Computed values

HgCu$_2$SiS$_4$ (space group I$\bar{4}$2m, #121), at 6 GPa by GGA-PBEsol -> hole mass (harmonic mean over directions) 0.378 m_e
Al2Se3 (space group Pna21) by GGA-PBEsol -> hole mass (harmonic mean over directions) 0.315 m_e
Hf4ZrS6Se4 (space group P3m1), at 0.5 GPa by HLE16 -> hole mass (harmonic mean over directions) 0.411 m_e
LuLaCl$_2$Br$_4$ (space group C2, #5) by r2SCAN+D3(BJ) (remark: doubtful) -> hole mass (harmonic mean over directions) 1.761 m_e
YScSe$_3$ (space group P2$_1$/m, #11) by r²SCAN -> hole mass (harmonic mean over directions) 0.568 m_e, shear modulus (Hill average) 22.82 GPa, Young's modulus (Hill average) 57.27 GPa, Poisson's ratio (Hill average) 0.255, longitudinal speed of sound in a polycrystal 3.896 km/s
SnZnCl$_6$ (space group P312, #149) by mTASK (remark: doubtful) -> hole mass (harmonic mean over directions) 1.276 m_e
Zr$_2$SrBaO$_6$ (space group P4/mmm, #123) by r²SCAN (remark: doubtful) -> hole mass (harmonic mean over directions) 1.276 m_e
spinel cadmium gallate (space group Fd$\bar{3}$m, #227), at 4 GPa by GLLB-SC (remark: doubtful) -> hole mass (harmonic mean over directions) 1.772 m_e
BiGa$_2$Ir$_4$Nb$_4$Sb (space group I$\bar{4}$, #82), +6.75% shear, axes [110] and [001] by r²SCAN (remark: doubtful) -> hole mass (harmonic mean over directions) 0.560 m_e
C$_4$H$_{20}$B$_4$F$_2$N$_2$O$_6$ (space group P$\bar{1}$, #2), at 3 GPa by HISS+SOC (remark: doubtful) -> hole mass (harmonic mean over directions) 5.890 m_e
C$_{14}$H$_8$Se$_2$ (space group Pbca, #61) by r2SCAN+rVV10 -> hole mass (harmonic mean over directions) 1.491 m_e
CsRbK2Sr4Bi4 (space group I4mm), +1.6% biaxial strain in the (001) plane by GLLB-SC -> hole mass (harmonic mean over directions) 0.972 m_e
Zn3SSeTe (space group Imm2) by BLYP+D3(BJ) -> hole mass (harmonic mean over directions) 0.248 m_e, shear modulus (Hill average) 23.23 GPa, Young's modulus (Hill average) 61.33 GPa, Poisson's ratio (Hill average) 0.320, longitudinal speed of sound in a polycrystal 4.165 km/s
AlLaSiO (space group P6$_3$mc, #186), at 7.5 GPa by GGA-PBEsol -> hole mass (harmonic mean over directions) 0.859 m_e
HfMnCu$_2$S$_4$ (space group I$\bar{4}$2m, #121), under biaxial strain of +2% in the (010) plane by r2SCAN+rVV10 -> hole mass (harmonic mean over directions) 1.377 m_e, largest spin moment on one atom 4.356 μB
PdBaS$_2$ (space group Cmcm, #63) by HSE06 (remark: doubtful) -> hole mass (harmonic mean over directions) 1.442 m_e
Pb7STe6 (space group C2/m) by r²SCAN -> hole mass (harmonic mean over directions) 0.138 m_e
tetraphosphorus nonasulfide (space group P2$_1$/c, #14) by r2SCAN+D3(BJ) (remark: doubtful) -> hole mass (harmonic mean over directions) 2.931 m_e
Pb2ZrTiO6 (space group Pmm2), +1.5% biaxial strain in the (001) plane, other dimensions held by GGA-PBEsol (remark: doubtful) -> hole mass (harmonic mean over directions) 0.556 m_e
BiMgRbCl$_6$ (space group P312, #149) by GGA-PBEsol (remark: doubtful) -> hole mass (harmonic mean over directions) 7.719 m_e
C4H6 (space group C2/m), -2.25% biaxial strain in the (001) plane by r2SCAN+D3(BJ) (remark: doubtful) -> hole mass (harmonic mean over directions) 1.207 m_e
C$_8$O$_4$Te$_2$ (space group Pca2$_1$, #29) by rVV10 -> hole mass (harmonic mean over directions) 1.537 m_e, shear modulus (Hill average) 6.70 GPa, Young's modulus (Hill average) 17.65 GPa, Poisson's ratio (Hill average) 0.317
Mg$_4$Cd$_2$S$_5$Se (space group P3m1, #156), +4.5% shear, axes [11$\bar{2}$0] and [0001] by MS0 -> hole mass (harmonic mean over directions) 0.499 m_e
SnCa$_3$F$_2$ (space group Cmcm, #63), at 1.5 GPa by GGA-PBEsol (remark: doubtful) -> hole mass (harmonic mean over directions) 0.963 m_e